Crystal  Space group  Case  Functional  Remark  Result  measured
NiRhAl$_{2}$  I$\bar{4}$m2, #119  -  PBEsol  -  elastic modulus C$_{44}$ 68.93 GPa  -
ZrTeSeCl$_{2}$  Cm, #8  -  HSE06+D3(BJ)  -  calculated energy band gap 0.9 eV  -
Li$_{2}$ScTlS$_{2}$Se$_{2}$  P1, #1  -2.25% uniaxial strain along [010], other dimensions held  PBEsol  -  strain energy per atom 1.585 meV/atom; uniaxial stress σ (positive in tension) -0.929 GPa  -
Cs3NaW2O8  P-3m1  -  PBEsol  -  bulk elastic modulus 26 GPa  -
Al$_{3}$P$_{2}$As  I$\bar{4}$m2, #119  at 2 GPa  DD-RSH-CAM  -  calculated direct band gap 2.667 eV  -
Ca10CuAg  I4/mmm  +1.2% biaxial strain in the (110) plane  HISS  -  calculated energy band gap 0.0 eV  -
W$_{5}$Pt  Cmmm, #65  -  r2SCAN  -  bulk elastic modulus 312 GPa  -
Nb$_{2}$Ru  P$\bar{3}$m1, #164  -  HSE06  without LO-TO splitting  ω$_{max}$(Γ) 256 cm-1  -
ScZr$_{4}$TiSi$_{4}$  P4/m, #83  -  PET-OMat-S (machine-learned potential)  -  lowest Γ-point phonon frequency excluding acoustic modes (imaginary reported as negative) 119.5 cm-1  -
ordered GeS$_{0.8}$Se$_{0.2}$  R$\bar{3}$m, #166  -  r2SCAN  -  formation energy from the elements -0.2 eV atom⁻¹  -
ZrNbSb  I4/mmm, #139  +1% biaxial strain in the (100) plane  r2SCAN  -  c lattice constant 15.14 Å; ρ$_{calc}$ 7.946 g/cc; nearest-neighbor distance averaged over all atoms 2.920 Å; min. Sb–1NN distance 2.915 Å; distance from Sb to its farthest first-shell neighbor 2.952 Å; strain component in the direction normal to (100) -1.461 %  -
V$_{2}$PdAuS$_{4}$  P$\bar{3}$m1, #164  -  r2SCAN+SOC  -  DOS near E$_{F}$ (about ±0.2 eV) 0.403 states/eV per atom  -
L12 TiPd$_{3}$  -  +2% biaxial strain in the (001) plane  PBEsol  -  lowest Γ-point phonon frequency excluding acoustic modes (imaginary reported as negative) 123.5 cm-1  -
SnSiGe2  P3m1  +3% biaxial strain in the (0001) plane  PET-OMat-S (machine-learned potential)  -  strain energy per atom 17.93 meV/atom; ⟨σ$_{∥}$⟩ (tension positive) 3.442 GPa  -
CuBi2VO6  C2/m  on the lattice of CuBi2MnO6  HISS  doubtful: a control may not isolate what it is meant to, or may not be quite as described  magnetic moment per atom 0.2 μ_B/atom  -
AlB$_{4}$N$_{5}$  R3m, #160  -  PBEsol  without LO-TO splitting  ω$_{max}$(Γ) 1246 cm-1  -
Cd$_{4}$Al  Immm, #71  on the lattice of Mg4Al  BEEF-vdW  -  calculated energy band gap 0.0 eV  -
Ta$_{3}$MoN$_{2}$  P3m1, #156  -  HSE06  doubtful: it includes the strain energy of another functional's geometry  formation energy from the elements -0.7 eV atom⁻¹  -
Sc$_{2}$PN  P4/mmm, #123  -  PBEsol  -  DOS near E$_{F}$ (about ±0.4 eV) 0.098 states/eV per atom; Γ-point frequency of the computational cell's topmost phonon branch 468.5 cm-1  -
Zn4Se3Te  Cm  -  r2SCAN  -  mean atomic volume 24 Å^3/atom  -
ordered Mg$_{0.2}$Hg$_{0.8}$Se  R3m, #160  -  rev-vdW-DF2  -  mean atomic volume 30 Å^3/atom  -
Sc$_{2}$S$_{3}$  C2/c, #15  -  HISS+SOC  -  calculated energy band gap 2.4 eV  Sc2S3 (Fddd): band gap = 2.78 eV
Cr$_{2}$Mn$_{3}$Al  P4/mmm, #123  -  rSCAN  -  DOS near E$_{F}$ (about ±0.2 eV) 0.511 states/eV per atom  -
Sn$_{5}$ZnS$_{3}$Se$_{3}$  R3, #146  -  PBEsol  -  lowest Γ-point phonon frequency excluding acoustic modes (imaginary reported as negative) -47.97 cm-1  -
SrZn2PtGe  I4mm  -  PBEsol  -  mean atomic volume 19 Å^3/atom  -
KTaF$_{6}$  Fm$\bar{3}$m, #225  -  r2SCAN  -  formation energy from the elements -3.5 eV atom⁻¹  -
B2 RhAl  -  -  HSE12s  -  DOS near E$_{F}$ (about ±0.4 eV) 0.224 states/eV per atom  -
Li$_{2}$TlAlSe$_{4}$  I$\bar{4}$, #82  -3% biaxial strain in the (001) plane  HSE06  -  calculated direct band gap 2.299 eV  -
Ba$_{2}$Mg$_{2}$P$_{2}$O  I4/mmm, #139  -  AM05  -  electron effective mass 0.17 m₀  -
LiScI4  P2/m  -  optB88-vdW  -  Γ-point frequency of the computational cell's topmost phonon branch 293.2 cm-1  -
La$_{2}$BiSb$_{2}$  Immm, #71  -  HSE06  without LO-TO splitting  ω$_{max}$(Γ) 146 cm-1  -
Ba$_{2}$CaCl$_{6}$  P$\bar{6}$2m, #189  on the lattice of Ba2SrCl6  PBE0-1/3+SOC  -  lowest Γ-point phonon frequency excluding acoustic modes (imaginary reported as negative) 50.81 cm-1  -